Simulation summary

When Al at the symmetric [1$\bar{1}$00] tilt grain boundary with (11$\bar{2}$3) boundary plane in hcp Ru (one solute atom per 0.83 nm²) is calculated with DFT-PBEsol (remark: only its sign in r2SCAN was checked against measurements), the Rice-Wang change in work of separation per solute atom, solute at its most stable site on either fracture surface (negative if embrittling) is -0.71 eV.
We ran HSE06-D3(BJ)//r2SCAN+rVV10 on the reaction O-H* + Ru(EtCp)(dmpd) → O-Ru(EtCp)* + Hdmpd (Ru(EtCp)(dmpd) = (2,4-dimethylpentadienyl)(ethylcyclopentadienyl)ruthenium) at a full inhibitor layer of bis(dimethylamino)dimethylsilane (bound by SiMe2(NMe2)2 + H* → SiC4H12N* + C2H7N; 0.7 per nm²) on methylated amorphous SiO2 (a model of SiOCH), with 2.8 Si-CH3 and 1.4 OH per nm² (1.45 nm² cell) (remark: not checked against measurements; one patch of a glass that a learned potential made; the slab may have a lower form) and found that its reaction energy from the separated reactants to the adsorbed products is 0.30 eV and its overall energy change of reaction from isolated reactants to isolated products is 1.79 eV.
When $\mathrm{V_{Al}}$ in theta-alumina (charge +2, spin 3/2, on the Al site with 4 O at a mean 1.77 Å, about C1 symmetry, nucleus: O with 1 O at 1.32 Å and 1 Al at 2.16 Å, 6.36 Å from the atom with the most spin) is calculated with r2SCAN on HSE06 geometries (remark: a lower, rearranged state exists; the state is in doubt; the ground state is unsure; in a test radical the isotropic part was over 25% off the all-electron value), the isotropic hyperfine interaction with the oxygen-17 nucleus is -28.4 MHz and the oxygen-17 anisotropic hyperfine constant b, defined by A∥ = a + 2b is -33.8 MHz.
We ran RPBE on rescaled r2SCAN geometries on a free-standing 1.58 nm diameter [111] nanowire of aluminum (space group #225) (85 atoms per repeat, 300 K, current along the wire) (remark: not checked against measurements) and found that its Sharvin conductance is 21.4 G₀, its ballistic conductance per unit cross-sectional area is 0.819 ×10¹⁵ S/m², its ballistic conductance per unit area normalised by its bulk value is 0.561 and its fraction of bulk conductivity at the same constant scattering time is 0.331.
When the Al adatom on Al/Nb-terminated D022 Al3Nb(112) (ideal cut) is calculated with DFT-r2SCAN (remark: this method missed its lab check on pure metals' adatoms; uses lower magnetic states in which it wasn't relaxed), the migration energy along [11$\bar{1}$] is 0.21 eV, the effective diffusion barrier along [11$\bar{1}$], formation energy plus migration barrier, stoichiometric crystal at 300 °C is 1.03 eV, the migration energy barrier transverse to [11$\bar{1}$] is 0.36 eV and the E$_{a}$ of diffusion ⊥ [11$\bar{1}$], formation energy included, stoichiometric crystal at 300 °C is 1.18 eV.
When B on Si's site next to Zn on Si's site in diamond cubic Si (space group Fd-3m) (net spin 0 μB at charge -1 and 1 μB at charge -2) is calculated with HSE06 + one-dimensional multiphonon theory (remark: the pair isn't bound at some charges; such values missed their lab check badly, and real capture can be far faster), the direct NMP electron capture cross section, 300 K, charge state -1 is 2.3e-16 cm², the direct NMP electron capture cross section, 150 K, charge state -1 is 1.1e-16 cm², the direct NMP electron capture cross section, 450 K, charge state -1 is 2.9e-16 cm², the direct multiphonon rate coefficient for electron capture at room temperature into the defect with initial charge q = -1 is 4.9e-09 cm³/s and the E$_{σ}$ for electron capture near 300 K, initial charge state q = -1 is 0.02 eV.
We ran DFT-r2SCAN on Cu on Si's site in CoSi2 (space group Fm-3m) (remark: not checked against measurements) and found that its defect formation energy of dissolved Cu, chemical potentials fixed by bulk Cu and bulk Si is 1.66 eV.
We ran HSE06 on r2SCAN geometries on an O atom (bonded to 1 In, 1 Ga and 2 Zn; 3.43 Å from the defect) at an O vacancy (charge 0; the missing O was bonded to 2 Ga and 1 Zn; nearest metals Ga at 2.3 Å, Zn at 2.7 Å, Ga at 3.1 Å, Ga at 3.2 Å and Zn at 3.5 Å) in amorphous InGaZnO4 (remark: such values missed their lab check; a learned potential made the glass; includes a lasting rearrangement of the glass) and found that its ¹⁷O QCC (C_Q) is 2.95 MHz.
We ran r2SCAN on r2SCAN+rVV10 geometries on the adsorbed product of the step N-H* + N-SiCl3* → (N)2SiCl2* + HCl (earlier: SiCl4 binds at N-H and loses Cl as HCl) on NH$_{2}$/NH-terminated β-Si$_{3}$N$_{4}$(0001) with 6.0 NH$_{2}$ nm⁻² and 6.0 NH nm⁻² (coverage 0.67 per nm²) (remark: the product may have lower forms) and found that its adsorbate-induced VL shift vs. the surface before adsorption is 0.51 eV.
We ran harmonic transition-state theory on r2SCAN+rVV10//rev-vdW-DF2 on dissociation of adsorbed MoO$_{2}$Br into MoO$_{2}$* and Br* on Si-terminated Mo$_{3}$Si(110) (remark: the same calculation in rev-vdW-DF2 missed its lab check on barriers) and found that its 200 °C forward rate constant, log10(k/s⁻¹) is 3.9, its 300 °C forward rate constant, log10(k/s⁻¹) is 5.5, its 400 °C forward rate constant, log10(k/s⁻¹) is 6.7 and its common logarithm of the rate constant of the back reaction in s⁻¹ per site, at 300 °C and unit coverages is 4.9.
When O adatom on Rh(111) is calculated with rev-vdW-DF2, the net QTAIM charge on the adsorbate is -0.74 e, the Δφ on adsorption at 1.01 nm² per adsorbate is 0.12 eV and the highest harmonic wavenumber of the adsorbate is 482 cm^-1.
We ran PBEsol ΔSCF on r2SCAN+rVV10 geometries on an F atom (in F5W; bonded to W, and to Mo of the surface; one of 2 alike) of the adsorbed product of the step WF6 → WF5* + F* on Mo(110) with half a monolayer of O adsorbed at three-fold hollows in a (2×1) pattern (coverage 0.89 per nm²) (remark: not checked against measurements; the product may have lower forms) and found that its BE(F 1s) + Φ(adsorbate-free surface) − BE(F 1s, F bonded to W in WF$_{6}$ gas) is -3.73 eV.